Simulation summary

alpha-quartz SiO₂ [P3₂21], Hf-for-Si substitution adjacent to a P-for-Si substitution, charge state +1 | DFT-r2SCAN (remark: such values missed their lab check) | O 1s initial-state CLS (binding-energy scale, perfect-crystal reference) of one atom at a distance of 3.0 Å from the defect centre 1.17 eV | O 1s initial-state CLS (binding-energy scale, perfect-crystal reference) of one atom at a distance of 3.1 Å from the defect centre 0.51 eV | Si 2p initial-state CLS (binding-energy scale, perfect-crystal reference) of one atom at a distance of 3.4 Å from the defect centre 1.38 eV | Si 2p initial-state CLS (binding-energy scale, perfect-crystal reference) of one atom at a distance of 3.6 Å from the defect centre 0.51 eV | Si 2p initial-state CLS (binding-energy scale, perfect-crystal reference) of one atom at a distance of 3.8 Å from the defect centre 1.26 eV | Si 2p initial-state CLS (binding-energy scale, perfect-crystal reference) of one atom at a distance of 4.1 Å from the defect centre 0.44 eV
monoclinic HfO₂ [P2₁/c], W-for-Hf substitution adjacent to a Hf vacancy, charge state -2 | DFT-r2SCAN (remark: such values missed their lab check) | initial-state ΔEB(O 1s), defective minus perfect crystal, for a single atom 3.2 Å from the defect centre (lower signed value of 2 site types there) -1.00 eV | initial-state O 1s core-level binding energy shift relative to the pristine crystal for an atom 3.2 Å from the defect center (higher value of 2 inequivalent site types at that distance) -0.27 eV | O 1s initial-state CLS (binding-energy scale, perfect-crystal reference) of one atom at a distance of 3.4 Å from the defect centre -0.16 eV | O 1s initial-state CLS (binding-energy scale, perfect-crystal reference) of one atom at a distance of 3.5 Å from the defect centre -1.17 eV | O 1s initial-state CLS (binding-energy scale, perfect-crystal reference) of one atom at a distance of 3.8 Å from the defect centre -0.06 eV | O 1s initial-state CLS (binding-energy scale, perfect-crystal reference) of one atom at a distance of 4.0 Å from the defect centre -1.16 eV
ZnGaInO₄ [P2/m], Si-for-Ga substitution adjacent to an O vacancy, Ga/Zn row ordering, q = +1, O site with 2 × Ga at 1.88–2.15 Å and 2 × Zn at 1.97 Å | DFT-r2SCAN (remark: such values missed their lab check) | initial-state ΔEB(O 1s), defective minus perfect crystal, for a single atom 1.7 Å from the defect centre (lower signed value of 2 site types there) 0.67 eV | initial-state O 1s core-level binding energy shift relative to the pristine crystal for an atom 1.7 Å from the defect center (higher value of 2 inequivalent site types at that distance) 0.96 eV | O 1s initial-state CLS (binding-energy scale, perfect-crystal reference) of one atom at a distance of 1.8 Å from the defect centre 0.96 eV | O 1s initial-state CLS (binding-energy scale, perfect-crystal reference) of one atom at a distance of 2.9 Å from the defect centre 0.87 eV | O 1s initial-state CLS (binding-energy scale, perfect-crystal reference) of one atom at a distance of 3.3 Å from the defect centre 0.32 eV | initial-state ΔEB(O 1s), defective minus perfect crystal, for a single atom 3.4 Å from the defect centre (lower signed value of 2 site types there) 0.32 eV
monoclinic ZrO₂ [P2₁/c], Mg-for-Zr substitution, charge state -2 | DFT-r2SCAN (remark: such values missed their lab check) | O 1s initial-state CLS (binding-energy scale, perfect-crystal reference) of one atom at a distance of 2.5 Å from the defect centre -0.81 eV | O 1s initial-state CLS (binding-energy scale, perfect-crystal reference) of one atom at a distance of 3.7 Å from the defect centre -0.33 eV
ordered Hf₀.₅Zr₀.₅O₂ [Pc], C-for-O substitution adjacent to an O vacancy, polar orthorhombic polymorph, Hf/Zr ordered on alternate (001) planes, net charge 0, on O sites with coordination shells [2 Zr at 2.03–2.16 Å + 1 Hf at 2.13 Å] and [2 Zr at 2.04–2.16 Å + 1 Hf at 2.13 Å] | DFT-r2SCAN (remark: such values missed their lab check) | O 1s initial-state CLS (binding-energy scale, perfect-crystal reference) of one atom at a distance of 3.2 Å from the defect centre 0.09 eV | O 1s initial-state CLS (binding-energy scale, perfect-crystal reference) of one atom at a distance of 3.3 Å from the defect centre 0.31 eV | O 1s initial-state CLS (binding-energy scale, perfect-crystal reference) of one atom at a distance of 3.5 Å from the defect centre 0.14 eV | O 1s initial-state CLS (binding-energy scale, perfect-crystal reference) of one atom at a distance of 3.7 Å from the defect centre 0.04 eV | O 1s initial-state CLS (binding-energy scale, perfect-crystal reference) of one atom at a distance of 3.8 Å from the defect centre 0.31 eV | O 1s initial-state CLS (binding-energy scale, perfect-crystal reference) of one atom at a distance of 5.2 Å from the defect centre 0.30 eV